Ti2Cu5Ni5 (Pmma), 2 + 2 superlattice
functional: DFT-r2SCAN
mean distance from Cu to its 12 nearest neighbours: 2.563 Å